formula & system & functional & surface energy σ [J m⁻²] \\
\hline
orthorhombic YNiO$_{3}$ & (100) surface, 8.2 Å thick film & PET-OMat-S (machine-learned potential) & 1.3 \\